First-principles data

WMo2S6 in Cm, No. 8, 2D sheet, 1 layer by optB86b-vdW => electron affinity 4.28 eV
HfTiSi2 in P21/m, No. 11 by DFT (PBE) => volume per atom 16.1 Å^3/atom
Ga2AlB2P5 in Cm, No. 8, point defect As_{P} (next to 4 Ga), 1 in 15 by DFT (PBE) => a 6.296 Å, cell length b 3.636 Å, c 15.21 Å, mean dopant–neighbour distance over the 4 closest atoms 2.376 Å, change in average atomic volume 0.970 %
cubic silver oxide in Pn-3m, No. 224, (1 1 1) face, 11.1 Å film by HSE06 hybrid DFT => theoretical E_gap 1.41 eV [experiment: bulk Ag2O (Pn-3m): band gap = 1.2 eV]
LaRu2P2 in I4/mmm, No. 139 by DFT (PBE) => DOS within ~0.2 eV of EF 0.541 states/eV per atom
wurtzite aluminum phosphide in P63mc, No. 186, (11-20) face, 7.7 Å film by DFT (PBEsol) => theoretical minimum direct band gap 1.798 eV [experiment: bulk AlP (zincblende, F-43m): smallest direct gap = 3.62 eV (300 K, excitonic gap, photoluminescence)]
orthorhombic barium chloride, (0 1 0) face, 4.7 Å film by rSCAN => electron affinity 1.96 eV
Hf3ZrTi2N6 in P2/m, No. 10, point defect Zr_{Hf}⁰ (site 1 of 2), 24-atom cell by DFT-LDA => DOS within ~0.4 eV of EF 0.360 states/eV per atom